Calculated properties

Pt₃Sn₂Ge₂ (C2/m, monoclinic) by r2SCAN => electric field gradient Vzz at Sn -9.29 ×10²¹ V/m², η of the EFG at Sn 0.40, electric field gradient Vzz at Ge 14.1 ×10²¹ V/m², η of the EFG at Ge 0.01, abs(CQ) for Ge 67.0 MHz, highest Ge NQR frequency 11.2 MHz
NaYPuCl₆ (P3̄1c, trigonal) by r2SCAN+U => electric field gradient Vzz at Na 0.101 ×10²¹ V/m², η of the EFG at Na 0.00, abs(CQ) for Na 0.254 MHz, highest Na NQR frequency 0.127 MHz, electric field gradient Vzz at Y 0.64 ×10²¹ V/m², η of the EFG at Y 0.00
Cu₈TeS₄ (Cm, monoclinic) by r2SCAN => electric field gradient Vzz at Te -16.6 ×10²¹ V/m², η of the EFG at Te 0.94
Sc6Co16Si7 (Fm-3m) by r2SCAN => electric field gradient Vzz at Sc 2.36 ×10²¹ V/m², η of the EFG at Sc 0.00, abs(CQ) for Sc 12.6 MHz, highest Sc NQR frequency 2.69 MHz